{"compound": "Sb4 Se3 Te3", "space_group": "P2/m", "system": "2D sheet, 1 layer", "method": "r2SCAN+rVV10", "electron affinity χ [eV]": 4.75}